clean Si(001)-2×1, band of the antisymmetric stretch of H bonded to two Si (one mode per cell) at the reacting site after the step Si2H6(g) → Si2H5* + H* (at the two atoms of one dimer (bare Si and bare Ge)), 2.4 nm² cell / rev-vdW-DF2 (remark: the product may have lower forms) / harmonic frequency 1734 cm⁻¹
α-quartz silicon(IV) oxide, C_O-Ga_Si, charge -1, C1 symmetry, local vibrational mode: the only one, mainly a stretch of Si-C, in a phonon gap / r²SCAN (remark: its lab check passed, but had no case like this) / harmonic vibrational frequency 1030 cm⁻¹ / harmonic frequency with ¹³C substituted for ¹²C at the defect C atom 1003 cm⁻¹